With DFT (r2SCAN), we obtain for LiAgAl2 (P4/mmm) (in the unit cell of PdAgAl2) a bulk resistivity × MFP, basal plane of 11.83 10⁻¹⁶ Ω m² and a ρ × λ parallel to the c axis of 9.462 10⁻¹⁶ Ω m².
Calculations on Ag2CuIn (I4/mmm) (in the unit cell of Pd2CuIn) with DFT (PBEsol) yield a bulk resistivity × MFP, basal plane of 8.351 10⁻¹⁶ Ω m² and a ρ × λ parallel to the c axis of 7.705 10⁻¹⁶ Ω m².
With DFT (PBEsol), we obtain for HfRuCoP2 (I-4m2) a bulk resistivity × MFP, basal plane of 15.95 10⁻¹⁶ Ω m², a ρ × λ parallel to the c axis of 8.439 10⁻¹⁶ Ω m², a νH of 0.321, a longitudinal wave speed cL in a polycrystal of 5.973 km/s, a shear sound speed (polycrystalline) of 3.064 km/s and a Debye temperature derived from elastic moduli of 431.7 K.
Calculations on Pt3Zn (P-6m2) with DFT (r2SCAN) yield a bulk resistivity × MFP, basal plane of 5.641 10⁻¹⁶ Ω m² and a ρ × λ parallel to the c axis of 10.63 10⁻¹⁶ Ω m².
Calculations on In (I4/mmm) (-2% uniaxial strain along [001]) with BLYP yield a bulk resistivity × MFP, basal plane of 8.790 10⁻¹⁶ Ω m² and a ρ × λ parallel to the c axis of 8.674 10⁻¹⁶ Ω m².
Calculations on ScRuRh2B (P4/mmm) with DFT (PBEsol) yield a bulk resistivity × MFP, basal plane of 15.33 10⁻¹⁶ Ω m², a ρ × λ parallel to the c axis of 10.06 10⁻¹⁶ Ω m², a νH of 0.260, a longitudinal wave speed cL in a polycrystal of 6.628 km/s, a shear sound speed (polycrystalline) of 3.775 km/s and a Debye temperature derived from elastic moduli of 524.9 K.
Calculations on fcc silver (-1.5% (111) biaxial strain) with DFT (LDA) yield a bulk resistivity × MFP, basal plane of 8.415 10⁻¹⁶ Ω m² and a ρ × λ parallel to the c axis of 8.577 10⁻¹⁶ Ω m².
With DFT (r2SCAN), we obtain for RuPt2Li (P4/mmm) a bulk resistivity × MFP, basal plane of 5.211 10⁻¹⁶ Ω m² and a ρ × λ parallel to the c axis of 17.30 10⁻¹⁶ Ω m².
With DFT (PBEsol), we obtain for WZrGe2 (P-6m2) a bulk resistivity × MFP, basal plane of 10.85 10⁻¹⁶ Ω m², a ρ × λ parallel to the c axis of 30.63 10⁻¹⁶ Ω m², a νH of 0.293, a longitudinal wave speed cL in a polycrystal of 5.029 km/s, a shear sound speed (polycrystalline) of 2.721 km/s and a Debye temperature derived from elastic moduli of 351.4 K.
With DFT (r2SCAN), we obtain for ZnSc2O (R3m) a bulk resistivity × MFP, basal plane of 12.13 10⁻¹⁶ Ω m² and a ρ × λ parallel to the c axis of 24.28 10⁻¹⁶ Ω m².
Calculations on SrLa2AlO (P4/mmm) with DFT (PBEsol) yield a bulk resistivity × MFP, basal plane of 20.55 10⁻¹⁶ Ω m², a ρ × λ parallel to the c axis of 26.51 10⁻¹⁶ Ω m², a νH of 0.239, a longitudinal wave speed cL in a polycrystal of 4.609 km/s, a shear sound speed (polycrystalline) of 2.700 km/s and a Debye temperature derived from elastic moduli of 304.6 K.
Calculations on MoPtCu (P-6m2) with DFT (r2SCAN) yield a bulk resistivity × MFP, basal plane of 17.16 10⁻¹⁶ Ω m² and a ρ × λ parallel to the c axis of 8.147 10⁻¹⁶ Ω m².
Calculations on SiB (R3m) with DFT (r2SCAN) yield a bulk resistivity × MFP, basal plane of 6.644 10⁻¹⁶ Ω m² and a ρ × λ parallel to the c axis of 7.161 10⁻¹⁶ Ω m².
With DFT (PBEsol), we obtain for YWB4 (P6/mmm) a bulk resistivity × MFP, basal plane of 8.912 10⁻¹⁶ Ω m², a ρ × λ parallel to the c axis of 13.73 10⁻¹⁶ Ω m², a νH of 0.173, a longitudinal wave speed cL in a polycrystal of 7.672 km/s, a shear sound speed (polycrystalline) of 4.822 km/s and a Debye temperature derived from elastic moduli of 736.8 K.
Calculations on Hf2CSn (R3m) with DFT (PBEsol) yield a bulk resistivity × MFP, basal plane of 11.50 10⁻¹⁶ Ω m² and a ρ × λ parallel to the c axis of 24.80 10⁻¹⁶ Ω m².
Calculations on AuSb (P63/mmc) with DFT (PBEsol) yield a bulk resistivity × MFP, basal plane of 9.776 10⁻¹⁶ Ω m² and a ρ × λ parallel to the c axis of 8.399 10⁻¹⁶ Ω m².